Computed values

Crystal & Symmetry & Functional & Formation energy [eV/atom] \\
\hline
Al₄NiZnO₈ & F-43m, no. 216 & r2SCAN & -2.78 \\